Relaxed structures from a DFT study of Co on Ga's site in GaAl3P4 (P-43m)

They can include metastable forms and reference structures, such as a clean host or a free molecule. Learned potentials proposed many of the starting structures, and made any amorphous part.

A periodic cell (Al18CoGa5P24, charge +2), relaxed in DD-RSH-CAM:
48
Lattice="-5.4726 -5.4726 5.4726 -5.4726 5.4726 5.4726 -5.4726 0 -10.9453" pbc="T T T"
P -6.861 1.4 -6.837
Al -8.201 -2.724 -5.539
Ga -5.49 -0.001 -5.465
Al -8.216 2.775 -5.433
P -9.61 -4.209 -4.202
P -12.332 -1.358 -4.081
P -6.861 -1.399 -4.105
P -9.559 1.368 -4.107
Al -10.972 -2.756 -2.764
Al -2.747 -0.06 -2.746
Al -8.192 -0.008 -2.735
Al -5.452 2.718 -2.727
Al -10.87 2.75 -2.748
P -9.56 -1.409 -1.413
P -4.126 -1.369 -1.37
P -12.306 1.384 -1.393
P -6.837 1.37 -1.373
P -9.568 4.116 -1.361
P -15.125 -1.22 -1.231
Al -8.2 -2.749 -0.01
Ga -10.91 -0.021 -0.025
Ga -5.483 0.016 0.021
Co -0.048 0.028 0.033
Al -8.198 2.725 -0.006
P -1.352 -1.333 1.331
P -9.554 -4.107 1.379
P -12.275 -1.382 1.372
P -6.847 -1.387 1.376
P -9.563 1.371 1.362
P -4.112 1.417 1.411
P -6.832 4.115 1.36
Al -5.446 -2.731 2.714
Al -13.654 -0.047 2.725
Al -8.203 -0.01 2.725
Al -2.745 0.05 2.74
Al -10.95 2.713 2.727
Al -5.509 2.785 2.771
P -6.804 -4.146 4.123
P -9.542 -1.395 4.094
P -4.103 -1.362 4.085
P -12.333 1.362 4.077
P -6.844 1.374 4.098
Ga -10.935 -0.008 5.436
Al -8.211 2.738 5.432
Al -8.199 -2.738 5.511
Ga -5.478 0.011 5.48
P -9.573 1.381 6.824
Al -8.224 0.048 8.199

A periodic cell (Al18CoGa5P24, charge +2), relaxed in DD-RSH-CAM:
48
Lattice="-5.4726 -5.4726 5.4726 -5.4726 5.4726 5.4726 -5.4726 0 -10.9453" pbc="T T T"
P -6.838 1.375 -6.843
Al -8.183 -2.714 -5.508
Ga -5.46 -0.007 -5.47
Al -8.187 2.731 -5.438
P -9.525 -4.066 -4.067
P -6.842 -1.37 -4.103
P -9.562 1.37 -4.107
Al -2.762 -0.029 -2.757
Al -10.968 -2.719 -2.725
Al -8.201 0.001 -2.744
Al -10.891 2.733 -2.732
Al -5.475 2.726 -2.727
P -6.833 -4.092 -1.383
P -14.995 -1.405 -1.42
P -9.549 -1.378 -1.38
P -4.116 -1.369 -1.372
P -12.31 1.379 -1.387
P -6.854 1.374 -1.369
P -9.563 4.106 -1.37
Al -8.202 -2.752 -0.007
Co -16.411 0.002 -0.005
Ga -10.926 -0.005 -0.008
Ga -5.489 0.001 -0.005
Al -8.21 2.732 0.001
P -9.577 -4.089 1.37
P -12.295 -1.367 1.37
P -6.857 -1.377 1.368
P -1.428 -1.409 1.42
P -9.566 1.37 1.37
P -4.105 1.38 1.382
P -6.85 4.108 1.365
Al -5.447 -2.718 2.718
Al -13.653 -0.03 2.749
Al -8.209 -0.004 2.734
Al -10.943 2.732 2.72
Al -5.522 2.735 2.726
Al -2.762 0.031 2.763
P -6.896 -4.065 4.062
P -9.577 -1.368 4.089
P -4.111 -1.372 4.105
P -6.85 1.37 4.099
Al -8.225 2.729 5.43
Al -8.237 -2.711 5.5
Ga -10.95 -0.007 5.463
Ga -5.473 0.014 5.472
P -6.839 -1.372 6.839
P -9.578 1.377 6.841
Al -8.184 0.032 8.179

A periodic cell (Al18CoGa5P24, net moment 2 μB), relaxed in DD-RSH-CAM with forces of up to 0.21 eV/Å left:
48
Lattice="-5.4726 -5.4726 5.4726 -5.4726 5.4726 5.4726 -5.4726 0 -10.9453" pbc="T T T"
P -6.846 1.375 -6.848
Al -8.216 -2.758 -5.466
Ga -5.483 -0.006 -5.489
Al -8.203 2.767 -5.495
P -9.554 -4.11 -4.055
P -6.851 -1.376 -4.106
P -9.564 1.392 -4.12
P -4.112 1.368 -4.117
Al -13.652 -0.021 -2.754
Al -2.756 -0.002 -2.764
Al -10.931 -2.742 -2.737
Al -5.48 -2.741 -2.74
Al -8.214 0.009 -2.75
Al -10.918 2.756 -2.742
P -6.834 -4.1 -1.357
P -9.569 -1.363 -1.375
P -4.112 -1.371 -1.39
P -12.314 1.382 -1.387
P -6.843 1.37 -1.382
P -9.554 4.104 -1.368
Al -8.212 -2.735 -0.003
Co -16.408 -0.001 -0.008
Ga -10.936 0.01 -0.001
Ga -5.479 -0.006 -0.006
Al -8.2 2.732 -0.001
P -12.31 -1.363 1.374
P -6.847 -1.38 1.38
P -1.434 -1.37 1.418
P -9.567 1.376 1.377
P -4.114 1.371 1.365
P -6.843 4.106 1.365
Al -5.475 -2.762 2.743
Al -10.941 -2.732 2.73
Al -8.2 0.01 2.742
Al -5.456 2.761 2.73
Al -13.659 0.011 2.75
Al -2.771 0.019 2.758
P -6.902 -4.114 4.075
P -9.567 -1.366 4.098
P -4.111 -1.391 4.111
P -6.831 1.39 4.096
Al -8.212 2.751 5.449
Al -8.214 -2.743 5.468
Ga -10.93 0.006 5.478
Ga -5.47 0.006 5.47
P -6.824 -1.385 6.825
P -9.549 1.374 6.852
P -9.541 -1.364 9.536

A periodic cell (Al18CoGa5P24, charge -1, net moment 3 μB), relaxed in DD-RSH-CAM:
48
Lattice="-5.4726 -5.4726 5.4726 -5.4726 5.4726 5.4726 -5.4726 0 -10.9453" pbc="T T T"
P -6.84 1.366 -6.862
Al -8.214 -2.736 -5.457
Ga -5.467 0.001 -5.494
Al -8.209 2.735 -5.503
P -9.557 -4.083 -4.088
P -6.833 -1.361 -4.104
P -9.568 1.38 -4.1
Al -10.924 -2.736 -2.745
Al -5.473 -2.728 -2.734
Al -13.682 -0.026 -2.732
Al -8.208 0.005 -2.742
Al -2.729 0.029 -2.739
Al -10.97 2.735 -2.741
P -6.837 -4.095 -1.364
P -9.572 -1.357 -1.366
P -4.084 -1.376 -1.383
P -12.324 1.367 -1.366
P -6.842 1.378 -1.379
P -9.565 4.093 -1.384
Al -8.206 -2.725 -0.003
Ga -10.957 0 0.006
Ga -5.458 0 -0.015
Al -8.208 2.74 -0.002
P -9.578 -4.094 1.356
P -12.33 -1.376 1.377
P -6.842 -1.355 1.361
P -9.574 1.377 1.373
P -4.091 1.366 1.359
P -6.85 4.093 1.378
Al -10.943 -2.729 2.727
Al -5.491 -2.737 2.738
Al -13.686 0.028 2.732
Al -8.207 0.006 2.736
Al -2.733 -0.026 2.726
Al -5.445 2.735 2.734
P -6.858 -4.083 4.083
P -9.582 -1.361 4.098
P -4.105 -1.375 4.101
P -6.846 1.379 4.095
P -4.089 4.083 4.087
Co -5.471 -5.468 5.47
Al -8.202 -2.736 5.45
Ga -10.947 0.001 5.487
Ga -5.47 0.003 5.469
Al -8.206 2.734 5.497
P -6.837 -1.374 6.836
P -9.574 1.365 6.856
P -6.855 4.083 6.853

A periodic cell (Al18CoGa5P24, charge -2, net moment 2 μB), relaxed in DD-RSH-CAM:
48
Lattice="-5.4726 -5.4726 5.4726 -5.4726 5.4726 5.4726 -5.4726 0 -10.9453" pbc="T T T"
P -6.832 1.366 -6.861
Ga -5.465 0.003 -5.497
Al -8.218 2.744 -5.525
Al -8.245 -2.758 -5.437
P -9.597 -4.109 -4.121
P -6.842 -1.356 -4.112
P -9.568 1.385 -4.103
P -12.325 4.086 -4.086
Al -10.914 -2.754 -2.776
Al -5.478 -2.715 -2.732
Al -8.216 0.007 -2.742
Al -2.707 0.063 -2.711
Al -10.988 2.739 -2.744
P -6.842 -4.092 -1.363
P -9.587 -1.359 -1.368
P -4.077 -1.375 -1.382
P -12.329 1.365 -1.357
P -6.843 1.387 -1.383
P -9.563 4.1 -1.394
Al -8.205 -2.709 -0.001
Ga -10.962 0.005 0.009
Ga -5.452 0.006 -0.02
Al -8.21 2.753 -0.003
P -9.573 -4.09 1.356
P -12.333 -1.375 1.375
P -6.825 -1.352 1.363
P -9.575 1.385 1.378
P -4.089 1.363 1.354
P -6.854 4.099 1.388
Al -10.938 -2.716 2.727
Al -8.201 0.008 2.737
Al -2.717 -0.035 2.713
Al -13.707 0.061 2.703
Al -5.427 2.741 2.739
Al -5.501 -2.757 2.765
P -6.817 -4.109 4.115
P -9.575 -1.356 4.108
P -4.101 -1.366 4.101
P -6.845 1.383 4.096
P -4.089 4.087 4.082
Al -8.173 -2.761 5.43
Ga -10.951 0.004 5.492
Ga -5.47 -0.007 5.469
Al -8.194 2.744 5.518
Co -5.47 5.391 5.468
P -6.845 -1.366 6.833
P -9.579 1.365 6.853
Al -8.225 -0.036 8.226

A periodic cell (Al18CoGa5P24, charge -2, net moment 2 μB), relaxed in DD-RSH-CAM:
48
Lattice="-5.4726 -5.4726 5.4726 -5.4726 5.4726 5.4726 -5.4726 0 -10.9453" pbc="T T T"
P -6.846 1.366 -6.859
Al -8.203 -2.735 -5.451
Ga -5.466 0.011 -5.497
Al -8.21 2.744 -5.495
P -9.55 -4.079 -4.081
P -6.834 -1.354 -4.105
P -9.569 1.375 -4.104
P -12.332 4.081 -4.082
Al -10.924 -2.732 -2.737
Al -5.48 -2.74 -2.732
Al -13.678 -0.038 -2.734
Al -8.212 0.014 -2.743
Al -2.729 0.03 -2.737
Al -10.959 2.74 -2.739
P -6.842 -4.095 -1.359
P -9.573 -1.357 -1.366
P -4.086 -1.38 -1.387
P -12.317 1.364 -1.368
P -6.845 1.386 -1.383
P -9.56 4.095 -1.385
Al -8.206 -2.733 -0.001
Ga -10.953 0.009 0.012
Ga -5.46 0.009 -0.023
Al -8.21 2.727 -0.002
P -9.576 -4.094 1.355
P -12.325 -1.379 1.378
P -6.838 -1.354 1.359
P -9.575 1.386 1.381
P -4.098 1.364 1.362
P -6.854 4.095 1.376
Al -10.937 -2.741 2.728
Al -5.491 -2.734 2.728
Al -13.684 0.03 2.729
Al -8.202 0.014 2.736
Al -2.739 -0.038 2.729
Al -5.456 2.742 2.732
P -6.864 -4.079 4.074
P -9.58 -1.355 4.096
P -4.103 -1.384 4.105
P -6.844 1.375 4.096
P -4.086 4.082 4.081
Al -8.213 -2.736 5.444
Ga -10.948 0.011 5.489
Ga -5.471 -0.021 5.47
Al -8.203 2.743 5.488
Co -5.472 5.473 5.47
P -6.843 -1.384 6.835
P -9.567 1.366 6.851

A periodic cell (Al18CoGa5P24, charge -4), relaxed in DD-RSH-CAM:
48
Lattice="-5.4726 -5.4726 5.4726 -5.4726 5.4726 5.4726 -5.4726 0 -10.9453" pbc="T T T"
P -6.837 -1.342 -9.556
Al -8.196 -0.051 -8.218
P -6.85 1.389 -6.857
P -9.565 -1.377 -6.837
Ga -10.936 -0.04 -5.468
Ga -5.471 0.034 -5.5
Al -8.211 2.787 -5.508
Co -10.933 5.383 -5.471
Al -8.227 -2.748 -5.41
P -9.612 -4.128 -4.139
P -12.309 -1.375 -4.094
P -6.831 -1.349 -4.094
P -9.583 1.415 -4.114
Al -10.888 -2.75 -2.754
Al -8.229 0.042 -2.761
Al -13.678 -0.049 -2.715
Al -2.684 0.081 -2.699
Al -5.465 2.724 -2.732
Al -10.978 2.778 -2.733
P -6.829 -4.096 -1.355
P -9.559 -1.352 -1.364
P -4.073 -1.363 -1.39
P -15.035 -1.345 -1.376
P -12.32 1.385 -1.357
P -6.845 1.374 -1.371
P -9.548 4.109 -1.379
Al -8.201 -2.749 0.007
Ga -10.956 0.023 0.007
Ga -5.44 0.023 0
Al -8.2 2.725 0.006
P -9.574 -4.096 1.371
P -12.323 -1.363 1.397
P -6.837 -1.349 1.371
P -9.558 1.374 1.387
P -4.077 1.384 1.368
P -6.846 4.109 1.387
Al -13.712 0.081 2.708
Al -10.937 2.724 2.744
Al -5.421 2.777 2.744
Al -5.511 -2.748 2.762
Al -8.168 0.041 2.77
P -6.784 -4.127 4.146
P -9.563 -1.351 4.102
P -6.816 1.416 4.124
Al -8.169 -2.748 5.422
Ga -10.924 0.032 5.507
Al -8.187 2.789 5.52
P -9.55 1.388 6.867

A periodic cell (Al18CoGa5P24, charge -4, net moment 2 μB), relaxed in DD-RSH-CAM:
48
Lattice="-5.4726 -5.4726 5.4726 -5.4726 5.4726 5.4726 -5.4726 0 -10.9453" pbc="T T T"
P -6.854 -1.382 -9.562
P -6.852 1.372 -6.874
Ga -5.478 0.024 -5.508
Al -8.207 2.763 -5.512
Al -8.231 -2.75 -5.418
P -9.605 -4.117 -4.133
P -6.836 -1.351 -4.101
P -9.588 1.402 -4.12
Al -10.892 -2.751 -2.759
Al -8.231 0.036 -2.763
Al -13.693 -0.063 -2.716
Al -2.698 0.079 -2.712
Al -5.474 2.719 -2.742
Al -10.981 2.761 -2.734
P -6.835 -4.099 -1.359
P -9.565 -1.353 -1.369
P -4.078 -1.37 -1.397
P -12.335 1.372 -1.366
P -6.849 1.372 -1.376
P -9.555 4.104 -1.387
Al -8.209 -2.753 -0.001
Ga -10.968 0.015 0
Ga -5.445 0.016 -0.01
Al -8.209 2.72 -0.001
P -9.585 -4.099 1.359
P -12.334 -1.369 1.389
P -6.847 -1.351 1.359
P -9.574 1.372 1.376
P -4.079 1.371 1.36
P -6.856 4.103 1.379
Al -5.523 -2.749 2.75
Al -2.725 -0.065 2.713
Al -13.715 0.079 2.704
Al -10.946 2.721 2.738
Al -5.435 2.759 2.728
Al -8.183 0.036 2.755
P -6.807 -4.115 4.124
P -9.576 -1.353 4.09
P -4.101 -1.385 4.099
P -6.827 1.401 4.112
P -4.088 4.086 4.084
Al -8.182 -2.751 5.412
Ga -5.472 -0.051 5.47
Ga -10.933 0.023 5.498
Al -8.207 2.764 5.507
Co -5.467 5.374 5.465
P -6.846 -1.384 6.845
P -9.563 1.372 6.867

A periodic cell (Al18CoGa5P24, charge -4, net moment 2 μB), relaxed in DD-RSH-CAM:
48
Lattice="-5.4726 -5.4726 5.4726 -5.4726 5.4726 5.4726 -5.4726 0 -10.9453" pbc="T T T"
P -6.853 1.371 -6.867
Ga -5.473 0.013 -5.498
Al -8.203 2.746 -5.489
Al -8.201 -2.737 -5.443
P -9.556 -4.084 -4.087
P -6.831 -1.353 -4.096
P -9.579 1.385 -4.112
P -12.337 4.077 -4.079
Al -8.22 0.019 -2.752
Al -10.915 -2.735 -2.735
Al -13.675 -0.038 -2.735
Al -2.728 0.034 -2.737
Al -10.954 2.743 -2.732
Al -5.47 2.729 -2.744
P -6.837 -4.099 -1.36
P -9.564 -1.354 -1.366
P -4.091 -1.371 -1.391
P -12.324 1.368 -1.372
P -6.849 1.378 -1.382
P -9.556 4.102 -1.38
Al -8.207 -2.738 -0.002
Ga -10.953 0.008 0.005
Ga -5.46 0.01 -0.015
Al -8.209 2.726 -0.002
P -9.581 -4.098 1.357
P -12.322 -1.371 1.384
P -6.847 -1.353 1.357
P -9.57 1.377 1.379
P -4.089 1.369 1.367
P -6.858 4.103 1.371
Al -5.499 -2.736 2.727
Al -13.685 0.033 2.729
Al -8.193 0.019 2.743
Al -2.742 -0.04 2.731
Al -10.947 2.73 2.738
Al -5.461 2.744 2.725
P -6.857 -4.084 4.079
P -9.581 -1.354 4.086
P -4.104 -1.394 4.106
P -6.836 1.385 4.106
P -4.083 4.079 4.077
Al -8.212 -2.737 5.436
Ga -10.94 0.01 5.487
Ga -5.472 -0.029 5.469
Al -8.213 2.745 5.483
Co -5.473 5.457 5.471
P -6.841 -1.393 6.837
P -9.563 1.369 6.859

A periodic cell (Al18CoGa5P24, net moment 4 μB), relaxed in DD-RSH-CAM:
48
Lattice="-5.4726 -5.4726 5.4726 -5.4726 5.4726 5.4726 -5.4726 0 -10.9453" pbc="T T T"
P -6.823 1.361 -6.863
P -9.548 4.071 -6.839
Al -8.182 -2.706 -5.481
Ga -5.446 0.001 -5.484
Al -8.19 2.715 -5.491
P -9.538 -4.059 -4.116
P -6.823 -1.355 -4.107
P -9.565 1.372 -4.107
Al -10.943 -2.729 -2.752
Al -10.944 2.734 -2.753
Al -5.471 -2.733 -2.742
Al -13.688 -0.004 -2.725
Al -8.202 0.004 -2.744
Al -2.736 -0.003 -2.718
P -6.854 -4.095 -1.384
P -9.563 -1.369 -1.379
P -4.102 -1.383 -1.368
P -12.315 1.374 -1.375
P -6.845 1.376 -1.373
P -9.563 4.098 -1.393
Al -8.207 -2.735 -0.003
Ga -10.942 0.001 -0.007
Ga -5.471 0.001 -0.002
Al -8.207 2.741 -0.003
P -9.561 -4.096 1.377
P -12.312 -1.381 1.36
P -6.849 -1.369 1.373
P -9.569 1.376 1.367
P -4.101 1.373 1.37
P -6.851 4.099 1.385
Al -10.945 -2.734 2.734
Al -5.471 -2.731 2.746
Al -13.679 -0.003 2.71
Al -8.212 0.003 2.737
Al -2.728 -0.005 2.72
Al -5.471 2.735 2.747
P -6.879 -4.061 4.112
P -9.59 -1.357 4.1
P -4.095 -1.363 4.093
P -6.85 1.372 4.1
Al -8.232 -2.706 5.477
Ga -10.969 0 5.474
Ga -5.471 0.002 5.469
Al -8.226 2.714 5.482
Co -5.471 5.472 5.472
P -6.847 -1.36 6.846
P -6.872 4.068 6.835
P -9.592 1.36 6.857

A periodic cell (Al18CoGa5P24, charge +1, net moment 3 μB), relaxed in DD-RSH-CAM with forces of up to 0.13 eV/Å left:
48
Lattice="-5.4726 -5.4726 5.4726 -5.4726 5.4726 5.4726 -5.4726 0 -10.9453" pbc="T T T"
P -6.888 -1.352 -9.518
P -6.866 1.372 -6.841
Al -8.188 -2.737 -5.521
Ga -5.483 -0.008 -5.484
Al -8.202 2.756 -5.462
P -6.857 -1.382 -4.102
P -9.576 1.39 -4.112
P -4.113 1.363 -4.119
P -9.497 -4.086 -4.048
Al -13.642 0.007 -2.769
Al -8.221 0.003 -2.755
Al -2.767 -0.013 -2.765
Al -10.985 -2.748 -2.739
Al -5.462 2.723 -2.737
Al -10.919 2.756 -2.737
P -9.567 -1.389 -1.391
P -4.114 -1.372 -1.38
P -14.982 -1.334 -1.393
P -12.298 1.373 -1.396
P -6.849 1.364 -1.384
P -9.561 4.096 -1.356
Al -8.211 -2.747 -0.004
Ga -10.934 -0.001 -0.004
Ga -5.483 0.003 -0.003
Al -8.202 2.718 0.006
P -12.291 -1.38 1.373
P -6.851 -1.377 1.371
P -9.569 1.363 1.378
P -4.114 1.38 1.384
P -6.848 4.109 1.365
Al -5.457 -2.741 2.717
Al -8.194 0.009 2.744
Al -10.949 2.727 2.732
Al -5.483 2.771 2.746
Al -13.641 -0.046 2.764
Al -2.773 0.01 2.763
P -6.904 -4.072 4.05
P -9.565 -1.371 4.092
P -4.121 -1.382 4.105
P -12.311 1.366 4.107
P -6.834 1.395 4.109
Co -5.493 -5.461 5.454
Al -8.23 -2.734 5.485
Ga -10.927 -0.006 5.475
Ga -5.47 0.011 5.47
Al -8.204 2.764 5.462
P -6.834 -1.379 6.82
P -9.556 1.378 6.838

A periodic cell (Al18CoGa5P24, charge +1, net moment 5 μB), relaxed in DD-RSH-CAM:
48
Lattice="-5.4726 -5.4726 5.4726 -5.4726 5.4726 5.4726 -5.4726 0 -10.9453" pbc="T T T"
P -6.831 1.363 -6.837
Al -8.191 -2.721 -5.51
Ga -5.461 -0.011 -5.472
Al -8.199 2.739 -5.489
P -6.846 -1.377 -4.099
P -9.561 1.38 -4.112
P -9.535 -4.038 -4.043
Al -2.746 -0.034 -2.755
Al -10.972 -2.71 -2.716
Al -8.208 0.004 -2.744
Al -10.903 2.729 -2.731
Al -5.474 2.736 -2.738
P -6.852 -4.092 -1.381
P -15.024 -1.374 -1.386
P -9.568 -1.363 -1.373
P -4.111 -1.378 -1.382
P -12.322 1.37 -1.39
P -6.841 1.367 -1.376
P -9.558 4.094 -1.365
Al -8.212 -2.737 -0.005
Ga -10.94 0.008 0.003
Ga -5.476 -0.007 -0.007
Al -8.196 2.725 0.003
P -9.569 -4.096 1.372
P -12.312 -1.375 1.363
P -6.857 -1.375 1.377
P -1.434 -1.406 1.431
P -9.568 1.372 1.37
P -4.106 1.365 1.361
P -6.833 4.1 1.367
Al -5.443 -2.724 2.72
Al -13.667 -0.032 2.741
Al -8.207 0.009 2.743
Al -10.945 2.726 2.725
Al -5.457 2.742 2.728
Al -2.757 0.028 2.756
P -6.91 -4.042 4.064
P -9.58 -1.361 4.094
P -4.106 -1.367 4.1
P -6.832 1.383 4.094
Al -8.216 2.729 5.437
Co -5.457 5.436 5.443
Al -8.239 -2.706 5.491
Ga -10.952 0.007 5.463
Ga -5.471 0.014 5.472
P -6.834 -1.363 6.83
P -9.566 1.368 6.848
Al -8.198 -0.016 8.195

A periodic cell (Al18CoGa5P24, charge +1, net moment 1 μB), relaxed in DD-RSH-CAM:
48
Lattice="-5.4726 -5.4726 5.4726 -5.4726 5.4726 5.4726 -5.4726 0 -10.9453" pbc="T T T"
P -6.833 1.369 -6.845
Al -8.172 -2.718 -5.519
Ga -10.939 0.022 -5.474
Ga -5.452 -0.004 -5.481
Al -8.185 2.751 -5.485
Co -10.932 5.456 -5.484
P -9.501 -4.053 -4.062
P -6.837 -1.369 -4.11
P -9.557 1.396 -4.118
Al -13.644 0.005 -2.759
Al -8.203 0.012 -2.756
Al -10.914 2.763 -2.758
Al -10.968 -2.727 -2.736
Al -2.755 -0.031 -2.744
P -6.846 -4.09 -1.378
P -9.553 -1.373 -1.39
P -4.115 -1.379 -1.375
P -14.983 -1.342 -1.39
P -12.293 1.384 -1.399
P -6.839 1.369 -1.375
P -9.554 4.099 -1.373
Al -8.205 -2.735 -0.001
Ga -10.926 0.008 -0.01
Ga -5.475 0 0.006
Al -8.196 2.73 -0.001
P -9.563 -4.094 1.373
P -12.289 -1.376 1.363
P -6.85 -1.378 1.391
P -1.429 -1.346 1.402
P -9.56 1.375 1.371
P -4.118 1.383 1.387
P -6.843 4.105 1.374
Al -10.935 -2.736 2.741
Al -5.44 -2.738 2.737
Al -13.646 -0.037 2.741
Al -10.944 2.733 2.725
Al -8.201 0.014 2.75
Al -2.763 0.024 2.757
Al -5.471 2.769 2.755
P -6.912 -4.062 4.083
P -9.572 -1.36 4.103
P -4.108 -1.364 4.108
P -6.839 1.397 4.108
Al -8.24 -2.712 5.505
Ga -10.95 0.002 5.473
Al -8.216 2.749 5.465
P -6.826 -1.363 6.826
P -9.565 1.369 6.846

A periodic cell (Al18CoGa5P24, charge +2), relaxed in r2SCAN with forces of up to 0.15 eV/Å left:
48
Lattice="-5.4726 -5.4726 5.4726 -5.4726 5.4726 5.4726 -5.4726 0 -10.9453" pbc="T T T"
Al -8.201 0.051 -8.21
P -6.854 1.388 -6.821
Al -8.202 -2.736 -5.524
Ga -5.478 -0.006 -5.45
Al -8.221 2.759 -5.426
P -9.669 -4.199 -4.206
P -6.865 -1.392 -4.106
P -9.573 1.362 -4.104
Al -10.89 2.763 -2.754
Al -10.991 -2.742 -2.745
Al -8.2 -0.007 -2.733
Al -2.734 -0.041 -2.732
Al -5.464 2.726 -2.732
P -6.861 -4.107 -1.392
P -9.568 -1.401 -1.399
P -4.127 -1.362 -1.369
P -12.298 1.391 -1.398
P -6.836 1.365 -1.367
P -9.576 4.12 -1.358
P -15.141 -1.253 -1.269
Al -8.209 -2.75 -0.003
Ga -10.922 -0.003 -0.027
Ga -5.49 -0.005 0.019
Al -8.204 2.73 -0.006
P -1.288 -1.267 1.274
P -9.557 -4.108 1.385
P -12.288 -1.362 1.357
P -6.845 -1.401 1.391
P -9.572 1.37 1.36
P -4.119 1.393 1.395
P -6.836 4.122 1.351
Al -5.424 -2.741 2.734
Al -13.677 -0.043 2.723
Al -8.214 -0.008 2.724
Al -10.952 2.723 2.724
Al -5.527 2.764 2.75
P -9.545 -1.396 4.099
P -4.087 -1.359 4.086
P -6.845 1.362 4.101
P -6.744 -4.198 4.198
Ga -10.934 -0.008 5.437
Al -8.198 2.758 5.419
Co -5.478 -5.461 5.478
Al -8.206 -2.74 5.519
Ga -5.47 0.008 5.468
P -9.565 1.384 6.817
P -6.854 -1.353 6.853
Al -8.213 0.052 8.204
